DFT results

When a B substitutional on In in c-In2O3 (C2-symmetry In site, charge +3, N↑ − N↓ = 1, off-centre B, free carriers not scattering phonons, 1e20 cm⁻³ defects) is calculated with PBEsol (partly with r²SCAN force constants) + T-matrix and Boltzmann transport (remark: the same calculation in r2SCAN missed its lab check on dopants that give free carriers; the defect's scattering is probably a little low; leaves out scattering by the defect's spin or reorientation; rough, as an atom is too loosely held to be harmonic), the average inverse relaxation time for phonon-defect scattering at 0.5 THz (force-constant change ΔK only) is 0.24 ns⁻¹, the average inverse relaxation time for phonon-defect scattering at 1 THz (force-constant change ΔK only) is 4.3 ns⁻¹, the average inverse relaxation time for phonon-defect scattering at 1.5 THz (force-constant change ΔK only) is 42 ns⁻¹, the average inverse relaxation time for phonon-defect scattering at 2 THz (force-constant change ΔK only) is 110 ns⁻¹, the average inverse relaxation time for phonon-defect scattering at 3 THz (force-constant change ΔK only) is 160 ns⁻¹ and the average inverse relaxation time for phonon-defect scattering at 4 THz (force-constant change ΔK only) is 140 ns⁻¹.
When a Hf substitutional on Si in beta-Si3N4 (P6_3/m) (N_defect = 1e20 cm^-3, charge state -2, free-carrier scattering omitted) is calculated with r²SCAN + T-matrix and Boltzmann transport (remark: this method missed its lab check on dopants that give free carriers; the defect's scattering is probably a little low; this method makes the pure crystal's conductivity far too high), the average inverse relaxation time for phonon-defect scattering at 2 THz (force-constant change ΔK only) is 1.7 ns⁻¹, the average inverse relaxation time for phonon-defect scattering at 3 THz (force-constant change ΔK only) is 38 ns⁻¹, the average inverse relaxation time for phonon-defect scattering at 4 THz (force-constant change ΔK only) is 62 ns⁻¹, the average inverse relaxation time for phonon-defect scattering at 6 THz (force-constant change ΔK only) is 250 ns⁻¹, the average inverse relaxation time for phonon-defect scattering at 8 THz (force-constant change ΔK only) is 200 ns⁻¹ and the average inverse relaxation time for phonon-defect scattering at 12 THz (force-constant change ΔK only) is 180 ns⁻¹.
When an Au substitutional on In in rhombohedral ZnInGaO4 (R3m) (ordered model, q = +2, n_def = 1×10²⁰ cm⁻³, without phonon-carrier scattering) is calculated with r²SCAN + T-matrix and Boltzmann transport (remark: this method missed its lab check on dopants that give free carriers; the defect's scattering is probably a little low; the change in the bonds probably reaches beyond the atoms calculated; the real, disordered material conducts heat much less well), the average inverse relaxation time for phonon-defect scattering at 0.5 THz (force-constant change ΔK only) is 0.031 ns⁻¹, the average inverse relaxation time for phonon-defect scattering at 1 THz (force-constant change ΔK only) is 0.46 ns⁻¹ and the average inverse relaxation time for phonon-defect scattering at 1.5 THz (force-constant change ΔK only) is 2.5 ns⁻¹.
When a Br substitutional on O in wurtzite ZnO (P6_3mc) (N_defect = 1e20 cm^-3, charge state +1, free-carrier scattering omitted) is calculated with HSE06 (partly with r²SCAN force constants) + T-matrix and Boltzmann transport (remark: the same calculation in r2SCAN missed its lab check on dopants that give free carriers; the defect's scattering is probably a little low; the longest shear waves are probably too slow), the average inverse relaxation time for phonon-defect scattering at 0.5 THz (force-constant change ΔK only) is 0.0083 ns⁻¹ and the average inverse relaxation time for phonon-defect scattering at 1 THz (force-constant change ΔK only) is 0.18 ns⁻¹.
When Mn at an interstitial site in zinc-blende GaAs (F-43m) (charge state +2, 5 unpaired electrons, free-carrier scattering neglected, defect concentration 1 × 10²⁰ cm⁻³) is calculated with HSE06 (partly with r²SCAN force constants) + T-matrix and Boltzmann transport (remark: the same calculation in r2SCAN missed its lab check on dopants that give free carriers; the defect's scattering is probably a little low; leaves out scattering by the defect's spin or reorientation), the average inverse relaxation time for phonon-defect scattering at 0.5 THz (force-constant change ΔK only) is 0.0040 ns⁻¹, the average inverse relaxation time for phonon-defect scattering at 1 THz (force-constant change ΔK only) is 0.088 ns⁻¹, the average inverse relaxation time for phonon-defect scattering at 1.5 THz (force-constant change ΔK only) is 0.98 ns⁻¹, the average inverse relaxation time for phonon-defect scattering at 2 THz (force-constant change ΔK only) is 20 ns⁻¹, the average inverse relaxation time for phonon-defect scattering at 3 THz (force-constant change ΔK only) is 42 ns⁻¹ and the average inverse relaxation time for phonon-defect scattering at 4 THz (force-constant change ΔK only) is 49 ns⁻¹.
When Bi at a substitutional site in diamond (C) (uncharged, spin moment 1 μB per defect, 1e20 defects per cm³) is calculated with HSE06 (partly with r²SCAN force constants) + T-matrix and Boltzmann transport (remark: the same calculation in r2SCAN missed its lab check; leaves out scattering by the defect's spin or reorientation; from a small supercell, whose images affect the defect strongly), the average inverse relaxation time for phonon-defect scattering at 4 THz (force-constant change ΔK only) is 1.9 ns⁻¹, the average inverse relaxation time for phonon-defect scattering at 6 THz (force-constant change ΔK only) is 15 ns⁻¹, the average inverse relaxation time for phonon-defect scattering at 8 THz (force-constant change ΔK only) is 160 ns⁻¹, the average inverse relaxation time for phonon-defect scattering at 12 THz (force-constant change ΔK only) is 250 ns⁻¹, the average inverse relaxation time for phonon-defect scattering at 16 THz (force-constant change ΔK only) is 140 ns⁻¹ and the average inverse relaxation time for phonon-defect scattering at 24 THz (force-constant change ΔK only) is 120 ns⁻¹.
We ran PBEsol (partly with r²SCAN force constants) + T-matrix and Boltzmann transport on an As substitutional on O in baddeleyite-type HfO2 (O_3c site, defect charge +1, As relaxed to an interstitial-like position next to the vacated site, n_def = 1×10²⁰ cm⁻³, without scattering by free carriers) (remark: the same calculation in r2SCAN missed its lab check on dopants that give free carriers; the defect's scattering is probably a little low; the host's anharmonic force constants fit less well than usual) and found that its average inverse relaxation time for phonon-defect scattering at 1.5 THz (force-constant change ΔK only) is 29 ns⁻¹, its average inverse relaxation time for phonon-defect scattering at 2 THz (force-constant change ΔK only) is 91 ns⁻¹, its average inverse relaxation time for phonon-defect scattering at 3 THz (force-constant change ΔK only) is 85 ns⁻¹, its average inverse relaxation time for phonon-defect scattering at 4 THz (force-constant change ΔK only) is 90 ns⁻¹, its average inverse relaxation time for phonon-defect scattering at 6 THz (force-constant change ΔK only) is 130 ns⁻¹ and its average inverse relaxation time for phonon-defect scattering at 8 THz (force-constant change ΔK only) is 120 ns⁻¹.